(111)-oriented bixbyite In2O3 with a bare surface, surface O atom (bonded to 3 In, and to Si of the adsorbate; 0.2 Å above the adsorbate-free surface's top heavy atom) beside reacted SiH2Cl2 (split into ClH2Si (on O) and Cl (on In)), coverage 0.56 per nm²
functional: r2SCAN+rVV10
remark: other products may be lower
shortest bond length O-In: 2.34 Å
longest bond length O-In: 2.43 Å
bond length O-Si (to the adsorbate): 1.62 Å